DFT results

| compound | case | theory | remark | result |
|---|---|---|---|---|
| amorphous SiO$_{2}$ surface with an OH density of 4.1 nm⁻² | reaction GeH4 → GeH3* + H* (with the H going to the surface's O, opening one of the surface's Si-O bonds), lateral cell area: 1.45 nm² | HSE06-D3(BJ)//r2SCAN+rVV10 | not checked against measurements; one patch of a glass that a learned potential made; the reference surface relaxed to a lower form; the slab has a lower form | reaction energy from the separated reactants to the adsorbed products 0.32 eV |
| amorphous Si3N4 with 4.3 NH2 and 4.3 NH per nm² | reaction CoCp(CO)2 → CoC7H5O2* (in which the surface's Si-N bond parts; CoCp(CO)2 = dicarbonyl(cyclopentadienyl)cobalt), 1.16 nm² cell | HSE06-D3(BJ)//r2SCAN+rVV10 | not checked against measurements; its edge-sharing tetrahedra may be unusually reactive; one patch of a glass that a learned potential made; the slab has a lower form | energy change from isolated reactants to adsorbed products, surface annealed -0.82 eV |
| Si(100)-(2×1), with one H on each dimer atom | reaction Si-H* + Mo(PhEt)2 → Si-Mo(PhEt)(PhEt·H)* (Mo(PhEt)2 = bis(ethylbenzene)molybdenum), 1.18 nm² cell | rev-vdW-DF2//r2SCAN+rVV10 | not checked against measurements; a structure isn't fully relaxed | reaction energy from the separated reactants to the adsorbed products 0.09 eV |
| *HN(CH$_{3}$)$_{2}$ → *N(CH$_{3}$)$_{2}$ + *H over Ru(0001) | - | r2SCAN+rVV10//rev-vdW-DF2 | not checked against measurements | energy of reaction with all species adsorbed separately -0.29 eV |
| the reaction cod* → cyclo[CH2CH2CHCHCH2CHCHCH]* + H* on Cu(111) | cod: 1,5-cyclooctadiene | rev-vdW-DF2 | not checked against measurements | energy of reaction with all species adsorbed separately 0.42 eV |
| surface reaction CCCCC(ads) → CCCC(ads) + C(ads) on Si-terminated PtSi(011) (lattice constants b < a < c) | - | optB88-vdW//rev-vdW-DF2 | not checked against measurements | energy of reaction with all species adsorbed separately 0.96 eV |
| bare W(110) | reaction [C3H8N]* + Hf(NMe2)4 → NMe2* + [C3H8N]Hf(NMe2)3* (Hf(NMe2)4 = tetrakis(dimethylamido)hafnium) at a full inhibitor layer of trimethylamine (bound by NMe3 → C3H8N* + ½ H2; 3.4 per nm²), less one molecule per cell,, 1.48 nm² cell | optB88-vdW//r2SCAN+rVV10 | not checked against measurements | reaction energy from the separated reactants to the adsorbed products -0.08 eV |
| conversion of the ring species cyclo[CH$_{2}$CH$_{2}$CH$_{2}$CH$_{2}$CHCH]* to cyclo[CH$_{2}$CH$_{2}$CH$_{2}$CHCHCH]* with release of H* onto Mo(111) | - | rev-vdW-DF2 | not checked against measurements | energy of reaction with all species adsorbed separately -0.26 eV |